With DFT-PBEsol, we obtain for Nb$_{2}$ScHf in Cmm2 a volume of 19.7 Å³ per atom.

With PET-MAD-S 1.6 (machine-learned potential), we obtain for WTi in Pm$\bar{3}$m a volume of 16.0 Å³ per atom.

With SevenNet-l3i5 (machine-learned potential), we obtain for CuZn$_{3}$MnZr in R3m a volume of 15.0 Å³ per atom.

Calculations on B8 BaO with rigid-ion Morse (force field) yield a volume of 20.9 Å³ per atom.